CdZn3Se2STe (space group Cm) by r2SCANh → energy of mixing ΔE_mix (reference states: CdZn₃S₃Te and CdZn₃Se₃Te, both in space group Cm) 2.191 meV/atom